Computed values

When a single Mo adatom on W(110) with Ag in a quarter of its top layer is calculated with r²SCAN+rVV10 (remark: the added element's arrangement is assumed), the shortest interatomic distance to W at the top of the lowest hopping barrier is 2.31 Å, the Δz from the clean surface's topmost atom, at the saddle point of the hop with the lowest activation energy is 1.70 Å, the net atomic charge from Bader analysis at the saddle of the easiest hop is 0.22 e and the magnitude of the adatom's Hirshfeld magnetic moment (spin only) at the easiest hop's transition state is 2.53 μB.